Calculations on V_{Ge}[0] (next to 3 Si and 1 Sn) in trigonal Sn4Si3Ge5 in P3m1 (36-atom cell, from the pure elements) with PET-OMat-S (machine-learned potential) yield a defect formation energy of 1.63 eV.

With DFT (r2SCAN), we obtain for V_{Pt}[0] (site 3 of 3) in orthorhombic NiPt5Ge4 in Amm2 (30-atom cell, from the pure elements) a defect formation energy of 1.08 eV.

Calculations on a neutral Cr vacancy in TiTaCr4 in F-43m (24-atom cell, from the pure elements) with hybrid DFT (HSE06) (remark: doubtful: it includes the strain energy of another functional's geometry) yield a defect formation energy of 2.85 eV.

With MACE-MPA-0 (machine-learned potential), we obtain for V_{Mg}[0] (next to 3 S and 1 Se) in monoclinic Zn3Mg2S4Se in Cm (30-atom cell, from the pure elements) a defect formation energy of 4.66 eV.

Calculations on V_{Zn}[0] in tetragonal Zn2Pd9Ta in P4/mmm (48-atom cell, from the pure elements) with DFT-PBEsol yield a defect formation energy of 2.83 eV.

Calculations on V_{Te}[0] (5-fold site) in orthorhombic La4Te7 in Cmm2 (33-atom cell, La-rich) with DFT (r2SCAN) yield a defect formation energy of 1.01 eV.

Calculations on V_{S}[0] in tetragonal Cu3TiS4 in I-42m (32-atom cell, from the pure elements) with PET-MAD-S 1.6 (machine-learned potential) yield a defect formation energy of 2.64 eV.

With hybrid DFT (HSE06), we obtain for V_{Cu}[0] (14-fold site) in tetragonal Cu6CaAs2 in P4/mmm (36-atom cell, from the pure elements) (remark: doubtful: it includes the strain energy of another functional's geometry) a defect formation energy of 1.20 eV.

With MACE-MPA-0 (machine-learned potential), we obtain for V_{Ga}[0] (site 5 of 6) in trigonal Ga6P5Sb in P3m1 (48-atom cell, from the pure elements) a defect formation energy of 2.79 eV.

Calculations on a neutral Fe-on-Y antisite in LaY2Fe9 in R-3m (36-atom cell, from the pure elements) with DFT (r2SCAN) (remark: doubtful: it includes the strain energy of another functional's geometry) yield a defect formation energy of -0.17 eV.

With hybrid DFT (HSE06), we obtain for a neutral Au-on-Ga antisite (5-fold site) in Ba2AuGa3Ge4 in P-4m2 (40-atom cell, from the pure elements) (remark: doubtful: it includes the strain energy of another functional's geometry) a defect formation energy of -0.45 eV.

With DFT-PBEsol, we obtain for V_{Na}[0] (site 2 of 2) in monoclinic InBiNa2Se4 in P2/m (32-atom cell, from the pure elements) a defect formation energy of 2.69 eV.

Calculations on N_{i}[0] in tetragonal Ag3Sc2 in I4/mmm (25-atom cell, Sc-rich) with DFT (r2SCAN) yield a defect formation energy of -1.79 eV.

Calculations on H_{i}[0] in cubic PdIrSi in F-43m (48-atom cell, from the pure elements) with MACE-MPA-0 (machine-learned potential) yield a defect formation energy of 0.54 eV.

Calculations on V_{Ga}[0] (site 3 of 4) in monoclinic Ga4In2PAs5 in Cm (36-atom cell, from the pure elements) with DFT-PBEsol yield a defect formation energy of 3.39 eV.

Calculations on V_{Ta}[0] in tetragonal CoMnTa2 in P4/mmm (32-atom cell, from the pure elements) with DFT-PBEsol yield a defect formation energy of 2.74 eV.

Calculations on Al_{Y}[0] (next to 1 Al and 7 Zn) in orthorhombic AlZn5Y6 in Cmmm (36-atom cell, from the pure elements) with hybrid DFT (HSE06) (remark: doubtful: it includes the strain energy of another functional's geometry) yield a defect formation energy of 0.74 eV.

Calculations on a neutral Zn-on-Ga antisite (4-fold site) in Sr2ZnGa2 in C2/m (30-atom cell, from the pure elements) with DFT (r2SCAN) yield a defect formation energy of 0.47 eV.

Calculations on V_{O}[0] (next to 1 Rh) in trigonal BiRh2Ba3O9 in P-3m1 (30-atom cell, from the pure elements) with DFT (LDA) (remark: doubtful: it includes the strain energy of another functional's geometry) yield a defect formation energy of 2.53 eV.

Calculations on V_{Al}[0] in cubic Al2Y6N in Fm-3m (36-atom cell, from the pure elements) with DFT-PBEsol yield a defect formation energy of 3.34 eV.

Calculations on Cu_{Al}[0] (site 5 of 5) in trigonal Al5Cu5Ag2 in P3m1 (48-atom cell, from the pure elements) with OFR2 (remark: doubtful: it includes the strain energy of another functional's geometry) yield a defect formation energy of -0.45 eV.

Calculations on V_{Te}[0] in orthorhombic Nb5Te in Cmmm (24-atom cell, Nb-rich) with PET-OMat-S (machine-learned potential) yield a defect formation energy of 2.29 eV.

With DFT (r2SCAN), we obtain for C_{i}[0] in trigonal Cu3Co2Zr3 in P31m (24-atom cell, from the pure elements) a defect formation energy of 0.23 eV.

With hybrid DFT (HSE06), we obtain for Xe_{i}[0] in tetragonal Al2BeTe4 in I-4 (35-atom cell, from the pure elements) (remark: doubtful: it includes the strain energy of another functional's geometry) a defect formation energy of 4.86 eV.